## (101) surface of α-cristobalite SiO2 with a single-silanol density of 4.9 nm⁻², C atom (in a molecule with no bond to the surface; bonded to H and 2 C) of intact adsorbed hexafluoroacetylacetone (enol), at a coverage of 0.61/nm²
r2SCAN+rVV10 results
r(C-H): 1.08 Å
d_min(C–C): 1.36 Å
longest C–C bond length: 1.43 Å
height h above the top non-H atom of the adsorbate-free slab: 2.4 Å

## 12.5 cat.% Ce-doped tetragonal ZrO2 (P42/nmc), dopants filling adjacent cation planes in turn normal to the polar-phase c axis, fully relaxed Zr28Ce4O64 supercell
r2SCAN+rVV10 results
mean net Bader charge of Ce: 2.42 e
mean net Bader charge of Zr: 2.69 e
mean net Bader charge of O: -1.33 e

## the reaction W(CH3)2* → W(CH2)(CH3)* + H* on W(110)
rev-vdW-DF2 results
d(C–H) at the transition state for the bond being cleaved: 1.62 Å
ν_imag of the transition state (magnitude, slab frozen): 895 1/cm
net adsorbate charge at the transition state from Bader analysis: -0.71 e
ΔZPE‡ (forward): -0.13 eV

## gas-phase dissociative ionization e⁻ + EtNH2 → NHEt + H⁺ + 2 e⁻, parent molecule: ethylamine
r2SCAN-D4//ωB97X-D3(BJ) results
thermochemical threshold at 0 K: 17.58 eV

## bilayer WSe2 (0° twist, sliding from AbA BcB to AbA CaC), compressed along the stacking direction at 1 GPa, stacking written bottom first, anions in caps
LDA results
remark: not checked against measurements
line energy of a shear domain wall in the Frenkel-Kontorova model: 1.255 eV/nm
FK-model line energy of a tensile stacking boundary: 1.954 eV/nm
domain wall width w_tensile (FK model): 5.06 nm

## amorphous InGaZnO4, O atom (bonded to 1 In, 1 Ga and 1 Zn; 3.24 Å from the defect) at interstitial H (charge -1; as a hydroxyl; nearest metals Zn at 2.5 Å, Ga at 2.6 Å, Ga at 2.6 Å, Zn at 2.7 Å and In at 3.0 Å)
HSE06 on r2SCAN geometries results
remark: such values missed their lab check; a learned potential made the glass; it may ionize in a larger cell; metals trap two of the electrons, and in HSE06 such forms are almost never as stable as charge +1; includes a lasting rearrangement of the glass
¹⁷O quadrupolar coupling constant C_Q: -3.60 MHz

## a-HfO2, initial OH density 6.7 nm⁻², OH → F exchange 0.8 nm⁻², reaction OH(surface) + HF(g) → F(surface) + H2O(g), 1.20 nm² surface cell
r2SCAN+rVV10 results
remark: not checked against measurements; one patch of a glass that a learned potential made
average ΔE of reaction over the coverage range from zero to the present coverage: -0.75 eV

## Hf(MeCp)2Me(OMe) adsorbed on amorphous Al2O3 with 7.2 OH per nm², coverage 0.45 per nm², intact
r2SCAN+rVV10 results
remark: not checked against measurements; one small patch, and a learned potential made the glass; the surface is metastable, as it has a lower form; a bond of the surface opens
ΔE_ads (negative means binding): -1.52 eV